With DFT-HSE06, we obtain for aragonite-type BLaO₃ a calculated band gap of 6.7 eV.